Computed values

ScInTeSe [Pm] (1 + 1 superlattice) was studied in r²SCAN, where its mean separation ⟨d⟩ between scandium and its 6 closest neighbors equals 2.926 Å and its mean separation ⟨d⟩ between indium and its 6 closest neighbors equals 3.081 Å.